Simulation summary

Task: estimate the HSE06 ΔSCF on r²SCAN+rVV10 geometries result for a C atom (bonded to 3 H and C; one of 3 alike) of intact adsorbed AlEt3 on amorphous SiO2 bearing 4.1 OH groups per square nanometer (surface coverage 0.69 nm⁻²) (remark: not checked against measurements; one small patch, and a learned potential made the glass; the surface is metastable, as it has a lower form; at best metastable, as a reacted form is lower).
Answer: core-level C 1s binding-energy shift (relative to C bonded to 3 H and C in gaseous AlEt3) -0.72 eV

Q: What does HSE06 ΔSCF on r²SCAN+rVV10 geometries give for a C atom (in C4H10Al; bonded to 2 H, C and Al; one of 2 alike) of reacted AlEt3 (split into C4H10AlCl (with Cl from the slab, with no bond to the surface) and C2H5 (on Si)) on Si(100)-(2×1), with one Cl on each dimer atom (coverage 0.85 per nm²) (remark: not checked against measurements; other products may be lower)?
A: The core-level C 1s binding-energy shift (relative to C bonded to 2 H, C and Al in gaseous AlEt3) is -0.97 eV.

Q: What does r²SCAN ΔSCF on r²SCAN+rVV10 geometries give for a C atom (in C8H10O2Ru; bonded to 3 H and C; one of 2 alike) of the adsorbed product of the step Ru(dmbd)(CO)3 → Ru(dmbd)(CO)2* + CO* (dmbd = 2,3-dimethylbutadiene) on bare Ru(0001) (coverage 0.99 per nm²) (remark: not checked against measurements; the product may have lower forms; a charge-transfer final state, so the main line may lie higher)?
A: The core-level C 1s binding-energy shift (relative to C bonded to 3 H and C in gaseous Ru(dmbd)(CO)3, after adding the adsorbate-free surface's work function) is -1.34 eV and the final-state (screening) part of the C 1s shift (relative to C bonded to 3 H and C in gaseous Ru(dmbd)(CO)3, after adding the adsorbate-free surface's work function) is -1.50 eV.

Q: What does PBEsol ΔSCF on r²SCAN+rVV10 geometries give for a C atom (bonded to H and 2 C) of intact adsorbed acetylacetone (enol) on amorphous Al2O3 bearing 7.2 OH groups per square nanometer (surface coverage 0.90 nm⁻²) (remark: not checked against measurements; one small patch, and a learned potential made the glass; the surface is metastable, as it has a lower form)?
A: The core-level C 1s binding-energy shift (relative to C bonded to H and 2 C in gaseous Hacac) is 0.19 eV.

Task: estimate the PBEsol ΔSCF on r²SCAN+rVV10 geometries result for a C atom (bonded to H and 2 N, and to Mo of the surface) of intact adsorbed imidazole on adsorbate-free Mo(110) (surface coverage 0.89 nm⁻²) (remark: not checked against measurements).
Answer: core-level C 1s binding-energy shift (relative to C bonded to H and 2 N in gaseous imidazole, after adding the adsorbate-free surface's work function) -1.89 eV

Q: What does PBEsol ΔSCF on r²SCAN+rVV10 geometries give for a C atom (bonded to 3 H and Al, and to Rh of the surface) of intact adsorbed AlMeCl2 on adsorbate-free Rh(111) (surface coverage 1.01 nm⁻²) (remark: not checked against measurements)?
A: The core-level C 1s binding-energy shift (relative to C bonded to 3 H and Al in gaseous AlMeCl2, after adding the adsorbate-free surface's work function) is -1.57 eV.

Task: estimate the PBEsol ΔSCF on r²SCAN+rVV10 geometries result for a C atom (bonded to 3 H and C; one of 3 alike) of intact adsorbed NEt3 on amorphous HfO2 bearing 6.7 OH groups per square nanometer (surface coverage 0.84 nm⁻²) (remark: not checked against measurements; one small patch, and a learned potential made the glass).
Answer: core-level C 1s binding-energy shift (relative to C bonded to 3 H and C in gaseous NEt3) -0.82 eV

Task: estimate the PBEsol ΔSCF on r²SCAN geometries result for Ti on Si's site in 4H-SiC in P63mc (4H polytype, charge 0, on the Si site with 4 C at 1.88 to 1.89 Å, atom: C with 3 Si at 1.86 to 1.87 Å and 1 Ti at 2.00 Å, 2.0 Å from the defect) (remark: such values missed their lab check).
Answer: core-level C 1s binding-energy shift (relative to the same site in the perfect crystal) -0.45 eV and core-level C 1s binding-energy shift (relative to the mean over C's sites in the perfect crystal) -0.48 eV